monoclinic CrTiVS4 (#8) was studied in r²SCAN, where its density equals 3.88 g/cm³, its energy above competing phases equals 32 meV/atom and its cohesive energy equals 4.85 eV/atom.
Within r²SCAN, monoclinic Sr2ErBiO6 (#14) is found to have a density of 7.34 g/cm³ and an energy above competing phases of -52 meV/atom.
hexagonal Ca2RhAl3 (#194) was studied in r²SCAN, where its density equals 3.71 g/cm³, its energy above competing phases equals 1 meV/atom, its cohesive energy equals 4.01 eV/atom and its states at Fermi level equals 0.49 per eV per atom.
Within r²SCAN, Y3Ni2Cu9 (Immm) is found to have a density of 7.48 g/cm³, an energy above competing phases of 44 meV/atom, a cohesive energy of 4.24 eV/atom and a states at Fermi level of 0.46 per eV per atom.
cubic Mn24Al5 (#217) was studied in r²SCAN, where its density equals 6.15 g/cm³, its energy above competing phases equals 74 meV/atom, its cohesive energy equals 3.35 eV/atom and its states at Fermi level equals 0.56 per eV per atom.
Within r²SCAN+rVV10, trigonal SrMg2P2 (#164) is found to have a density of 2.86 g/cm³, an energy above competing phases of -130 meV/atom and a cohesive energy of 3.69 eV/atom.
cubic LiLa3Se4 (#221) was studied in PBEsol, where its density equals 5.78 g/cm³, its energy above competing phases equals 18 meV/atom and its states at Fermi level equals 0.29 per eV per atom.
CaCuIn5 (P4/mmm) was studied in r²SCAN, where its density equals 6.81 g/cm³, its energy above competing phases equals 34 meV/atom, its cohesive energy equals 2.82 eV/atom and its states at Fermi level equals 0.38 per eV per atom.
ZnGa4As4S (R3m) was studied in r²SCAN, where its density equals 5.06 g/cm³, its energy above competing phases equals 22 meV/atom and its cohesive energy equals 3.26 eV/atom.
Within r²SCAN, monoclinic Ca2Y2Al4O11 (#8) is found to have a density of 4.36 g/cm³, an energy above competing phases of 70 meV/atom and a cohesive energy of 6.47 eV/atom.
CrB-type YGe was studied in r²SCAN, where its density equals 5.90 g/cm³, its energy above competing phases equals -37 meV/atom, its cohesive energy equals 4.98 eV/atom and its states at Fermi level equals 0.44 per eV per atom.
Within r²SCAN+D4, trigonal HfSeS (#156) is found to have a density of 6.61 g/cm³ and an energy above competing phases of 2 meV/atom.
Within r²SCAN, TmCrO3 (Pnma) is found to have a density of 8.41 g/cm³ and an energy above competing phases of -41 meV/atom.
rhombohedral ZnFe(CO3)2 (#148) was studied in r²SCAN+U, where its density equals 4.19 g/cm³ and its energy above competing phases equals 0 meV/atom.
Within r²SCAN+rVV10, tetragonal HfGeS (#129) is found to have a density of 9.11 g/cm³, an energy above competing phases of -63 meV/atom, a cohesive energy of 5.84 eV/atom and a states at Fermi level of 0.13 per eV per atom. As measured, it has a density of 9.09 g/cm³ (tetragonal, X-ray density).
Within r²SCAN, La3YO6 (R-3) is found to have a density of 5.71 g/cm³, an energy above competing phases of 4 meV/atom and a cohesive energy of 7.02 eV/atom.
paraelectric SbSI (Pnma) was studied in r²SCAN+D4, where its density equals 5.07 g/cm³ and its energy above competing phases equals -33 meV/atom. In experiments on it, the density is 5.33 g/cm³ (308 K, X-ray).
Within r²SCAN, chalcopyrite zinc germanium phosphide (#122) is found to have a density of 4.17 g/cm³, an energy above competing phases of -40 meV/atom and a cohesive energy of 3.32 eV/atom. In experiments on it, the density is 4.17 g/cm³ (chalcopyrite).
Ca3Au2Ge3 (Cmcm) was studied in r²SCAN, where its density equals 6.88 g/cm³, its energy above competing phases equals 30 meV/atom, its cohesive energy equals 3.84 eV/atom and its states at Fermi level equals 0.34 per eV per atom.
cubic Hf3CBi (#221) was studied in r²SCAN+rVV10, where its density equals 13.43 g/cm³, its energy above competing phases equals 355 meV/atom, its cohesive energy equals 6.32 eV/atom and its states at Fermi level equals 0.85 per eV per atom.
Within r²SCAN, orthorhombic K2NaAlP2 (#72) is found to have a density of 2.09 g/cm³, an energy above competing phases of -62 meV/atom and a cohesive energy of 2.90 eV/atom. Experiment gives K2NaAlP2 (phase not stated) a density of 2.1 g/cm³ (orthorhombic, X-ray density).
Within r²SCAN+U, ilmenite-type sodium manganese trichloride is found to have a density of 2.61 g/cm³ and an energy above competing phases of 5 meV/atom. As measured, it has a density of 2.62 g/cm³ (ilmenite type, 293 K, immersion in toluene).
perovskite potassium tantalate was studied in r²SCAN, where its density equals 7.01 g/cm³, its energy above competing phases equals -86 meV/atom and its cohesive energy equals 6.39 eV/atom. As measured, it has a density of 7.012 g/cm³ (cubic perovskite).
Within r²SCAN, orthorhombic Ho3RuC4 (#71) is found to have a density of 9.85 g/cm³, an energy above competing phases of 34 meV/atom and a states at Fermi level of 0.39 per eV per atom.
Within r²SCAN+rVV10, 1T-chromium diselenide is found to have a density of 5.74 g/cm³, an energy above competing phases of 43 meV/atom, a cohesive energy of 3.70 eV/atom and a states at Fermi level of 0.49 per eV per atom.
tetragonal Ac4GeSe3 (#139) was studied in r²SCAN, where its density equals 7.76 g/cm³, its energy above competing phases equals -3 meV/atom, its cohesive energy equals 5.13 eV/atom and its states at Fermi level equals 0.38 per eV per atom.
BaBi2O4 (C2/m) was studied in r²SCAN, where its density equals 6.82 g/cm³, its energy above competing phases equals -28 meV/atom and its cohesive energy equals 4.37 eV/atom.
Mg6GaO8 (Fm-3m) was studied in r²SCAN, where its density equals 3.87 g/cm³, its energy above competing phases equals 105 meV/atom, its cohesive energy equals 5.02 eV/atom and its states at Fermi level equals 0.26 per eV per atom.
Within r²SCAN+rVV10, orthorhombic Sc2SeS2 (#71) is found to have a density of 3.43 g/cm³, an energy above competing phases of 16 meV/atom and a cohesive energy of 5.56 eV/atom.
Within r²SCAN, rhombohedral Hf3Fe8Zn (#160) is found to have a density of 10.36 g/cm³, an energy above competing phases of 42 meV/atom, a cohesive energy of 4.98 eV/atom and a states at Fermi level of 0.76 per eV per atom.
hexagonal MnZnGa (#194) was studied in r²SCAN+rVV10, where its density equals 7.35 g/cm³, its energy above competing phases equals 56 meV/atom, its cohesive energy equals 2.85 eV/atom and its states at Fermi level equals 0.38 per eV per atom.
GdThAs2 (R-3m) was studied in r²SCAN, where its density equals 8.50 g/cm³, its energy above competing phases equals 2 meV/atom, its cohesive energy equals 5.61 eV/atom and its states at Fermi level equals 0.39 per eV per atom.